Simulation summary

PET-OMat-S (machine-learned potential) predicts that ZrIrZnIn in F-43m (+2% uniaxial strain along [110], other dimensions held) has an energy relative to the unstrained cell of 4.549 meV/atom and a uniaxial stress, positive in tension of 3.952 GPa.
DFT-PBEsol predicts that Hg4ZnSe2Te3 in #44 (+1.5% shear deformation between [001] and [010]) has an energy relative to the unstrained cell of 0.469 meV/atom and a shear stress of 0.325 GPa.
r2SCAN+rVV10 gives AgZnVO4 in I-4 (+1.6% biaxial strain in the (100) plane) an energy relative to the unstrained cell of 1.456 meV/atom and a mean in-plane stress, positive in tension of 0.985 GPa.
rigid-ion Morse (force field) gives Sc2SiGeO7 in Cm (-1.5% biaxial strain in the (001) plane) an energy relative to the unstrained cell of 3.668 meV/atom and a mean in-plane stress, positive in tension of -3.285 GPa.